Calculated properties

## SnS in P4/nmm, (001) surface, 23.0 Å film
optB86b-vdW results
valence band maximum below the vacuum level: 4.36 eV
measured: SnS (Pnma): ionisation energy = 4.71 eV (single crystal, 300 K, XPS)

## Ba2CaWO6 in C2/m, (010) surface, 8.8 Å film
WC results
valence band maximum below the vacuum level: 4.94 eV

## Sr2ZnWO6 in I4/m, (100) surface, 5.5 Å film
r²SCAN+D3(BJ)-ATM results
valence band maximum below the vacuum level: 5.14 eV

## MgZn2O3 (010) surface in #9, 4.8 Å thick film
BEEF-vdW results
valence band maximum below the vacuum level: 5.68 eV

## W3MoS8 in Pm, sheet, 1 layer
r²SCAN+rVV10 results
valence band maximum below the vacuum level: 6.00 eV

## Rb2HOBr (010) surface in #11, 11.0 Å thick film
HISS results
valence band maximum below the vacuum level: 6.13 eV

## SrZrPI in R3m, (11-20) surface, 4.0 Å film
HSE12 results
valence band maximum below the vacuum level: 2.84 eV

## BiAs3Se6 (010) surface in #11, 7.7 Å thick film
DFT (PBEsol) results
valence band maximum below the vacuum level: 5.28 eV

## β-beryllium nitride (10-10) surface, 4.9 Å thick film
HSE06 hybrid DFT results
valence band maximum below the vacuum level: 5.78 eV

## Zn3S2Te (10-10) surface in #186, 10.3 Å thick film
vdW-DF-cx results
valence band maximum below the vacuum level: 4.27 eV

## Pb4CdTe5, (100) slab, approx. thickness: 8 Å, orientation: {322} (parent cubic basis)
PBEsol+D3(BJ) results
valence band maximum below the vacuum level: 4.60 eV

## NaScS2 (11-20) surface in #166, 7.4 Å thick film
TM results
valence band maximum below the vacuum level: 5.29 eV